Within DFT (r2SCAN), Bi1 I6 In1 Na2 in R3, rhombohedral (remark: doubtful) is found to have a me* of 0.63 m₀.
Within DFT (PBEsol), AgGaO2 in Pna21 (remark: doubtful: the gap is so narrow that the bands may be inverted) is found to have a me* of 0.21 m₀.
At2 Cl2 Cs2 Sn1 in I4/mmm, tetragonal (at 2 GPa) was studied in DFT (r2SCAN), where its me* equals 0.24 m₀.
Within MVS, S1 Se3 Sn1 Zr1 in P21/m, monoclinic is found to have a me* of 0.89 m₀.
C6H4ClNO2 in P-1 (at 3 GPa) was studied in r2SCAN+D3(BJ) (remark: doubtful: the cell isn't fully relaxed), where its me* equals 1.14 m₀.
Ge6 Te8 Ti1 in R-3, rhombohedral was studied in r2SCAN+rVV10, where its me* equals 0.68 m₀.
La2C2N4O in C2/c was studied in DFT (PBEsol), where its me* equals 1.26 m₀.
Within LAK, Ba1 Cu1 P1 Se4 in I-4, tetragonal is found to have a me* of 1.41 m₀.
Within DFT (r2SCAN), Cd1 Mg1 Se1 Te1 in Pmn21, orthorhombic (in the HgMgSeTe lattice) is found to have a me* of 0.16 m₀.
Within SCAN+rVV10, Al4SnSb2Se in I-42m (on the lattice of Ga4SnSb2Se) (remark: doubtful) is found to have a me* of 0.18 m₀.
C14H8O2 in P21/c, monoclinic was studied in rev-vdW-DF2, where its me* equals 3.36 m₀.
Within r2SCAN+D3(BJ), Hf2Pt3SSe9 in Cm is found to have a me* of 0.66 m₀.
Within MN15-L, In1 S1 Sb1 Se2 in P3m1, trigonal is found to have a me* of 0.19 m₀.
Within HISS, La3NbO7 in Pnma (+2.4% biaxial strain in the (100) plane) (remark: doubtful) is found to have a me* of 1.56 m₀.
Within DFT (PBEsol), Fr3 H1 I2 in P-3m1, trigonal is found to have a me* of 0.41 m₀.
Within DFT (PBEsol), Ba3 Ge1 O1 in Pnma, orthorhombic (remark: doubtful: the gap is so narrow that the bands may be inverted) is found to have a me* of 0.40 m₀.
Ge6H18F2N2Pd in C2/m was studied in rVV10, where its me* equals 1.01 m₀.
Mg1 Pb2 S4 Zn1 in I-4, tetragonal was studied in hybrid DFT (HSE06), where its me* equals 0.48 m₀.
Ge2 Pd3 Si1 Ti3 in Imm2, orthorhombic was studied in DFT (PBEsol) (remark: doubtful), where its me* equals 1.11 m₀.
Within DFT (PBEsol), Ba2 Bi2 Mg1 in Cmc21, orthorhombic is found to have a me* of 0.09 m₀.
Within DFT (PBEsol), As3 Ga4 In1 P2 in Imm2, orthorhombic (-4.5% (001) biaxial strain, out-of-plane dimension fixed) is found to have a me* of 0.33 m₀.
Au3Cu3P2S8 in P1 was studied in DFT (r2SCAN), where its me* equals 0.85 m₀.
Within DFT (r2SCAN), Al3 Ga2 P8 Sc3 in Cmm2, orthorhombic ((001) biaxial strain, ε = +1.6%) is found to have a me* of 0.37 m₀.
Br2 Cu1 Fe1 I2 in P1, triclinic ((001) biaxial strain, ε = -1%) was studied in DFT (PBEsol), where its me* equals 3.88 m₀.
chalcopyrite MgSiP2 in I-42d (+1% uniaxial strain along [100]) was studied in MVS, where its me* equals 0.34 m₀.
Within DFT (r2SCAN), Se1 Si1 Sr3 in Imma, orthorhombic is found to have a me* of 0.23 m₀.
Al1 N8 Sc7 in Imm2, orthorhombic (at 8 GPa) was studied in DFT (r2SCAN), where its me* equals 0.42 m₀.
Mo2 Se3 Te5 W2 in P3m1, trigonal ((0001) biaxial strain, ε = -3%) was studied in rev-vdW-DF2, where its me* equals 0.43 m₀.
RuBi4Br2 in I4/m (+2% biaxial strain in the (110) plane) was studied in r2SCAN+D3(BJ) (remark: doubtful: the cells may differ in a second way, such as a distortion that only some of them made, so their differences needn't come from the stated change), where its me* equals 0.59 m₀.
CuC2N3 in Cmcm (+2.4% shear strain between [001] and [100]) was studied in rev-vdW-DF2, where its me* equals 0.38 m₀.
Al2 O7 Ti2 in C2/c, monoclinic (at 12 GPa) was studied in TM, where its me* equals 1.84 m₀.
C8 Si5 Zr3 in P3m1, trigonal was studied in AK13, where its me* equals 0.35 m₀.